With LAK, we obtain for orthorhombic Lu3Pd2Ga9 (Immm, no. 71) (r2SCAN structure, axes a < b < c) a ballistic conductance per area (across the (111) plane) of 0.217 ×10¹⁵ S/m².

With LAK, we obtain for orthorhombic Ti2Pd3 (Cmcm, no. 63) (r2SCAN structure, axes c < b < a) a ballistic conductance per area (across the (001) plane) of 0.469 ×10¹⁵ S/m², a ballistic conductance per area (across the (100) plane) of 0.362 ×10¹⁵ S/m², a ballistic conductance per area (across the (010) plane) of 0.455 ×10¹⁵ S/m², a ballistic conductance per area (across the (110) plane) of 0.449 ×10¹⁵ S/m², a ballistic conductance per area (across the (101) plane) of 0.465 ×10¹⁵ S/m² and a ballistic conductance per area (across the (011) plane) of 0.471 ×10¹⁵ S/m².